{"compound": "Be2ZnSe3", "space_group": "Cc", "method": "HSE06", "calculated band gap [eV]": 3.6}
{"compound": "As4Te4SeS", "space_group": "#10", "method": "LDA", "calculated smallest valence-to-conduction band gap at the same k-point [eV]": 0.540}
{"compound": "2H-plumbous iodide", "space_group": "#164", "method": "LDA", "calculated smallest valence-to-conduction band gap at the same k-point [eV]": 2.054, "experiment": "band gap 2.32 eV (hexagonal, 298 K)"}
{"compound": "WMoS3Te", "space_group": "#156", "method": "r²SCAN+rVV10", "mean atomic volume [Å^3/atom]": 20}
{"compound": "W3MoSe2Te6", "space_group": "P3m1", "system": "+2.4% uniaxial strain along [1-100], other dimensions held", "method": "HSE06", "calculated band gap [eV]": 0.5}
{"compound": "YHfGa6", "space_group": "#123", "method": "PET-OMat-S (machine-learned potential)", "enthalpy of formation [eV atom⁻¹]": -0.4}
{"compound": "In4NSbPAs", "space_group": "#8", "method": "optB88-vdW", "mean atomic volume [Å^3/atom]": 27}
{"compound": "LaYAgCu", "space_group": "#99", "method": "HSE06", "calculated band gap [eV]": 0.0}
{"compound": "Ge3Sn3C2", "space_group": "#8", "method": "PET-OMat-S (machine-learned potential)", "θD from the mean sound velocity [K]": 293.8}
{"compound": "FeNi5", "space_group": "#65", "method": "r²SCAN", "volumetric mass density [g/cc]": 9.017, "mean nearest-neighbour distance [Å]": 2.458, "length of lattice vector a [Å]": 3.505, "unit cell dimension b [Å]": 10.45, "c [Å]": 3.512, "average nearest-neighbor distance at the 12-coordinate Fe site [Å]": 2.473}
{"compound": "PbHg7SSe7", "space_group": "#156", "method": "PBEsol", "remark": "without LO-TO splitting", "maximum zone-center phonon frequency (no LO-TO splitting) [cm⁻¹]": 236}
{"compound": "WMoAl2", "space_group": "#6", "method": "PBEsol", "ρ(300 K) [μΩ cm]": 21}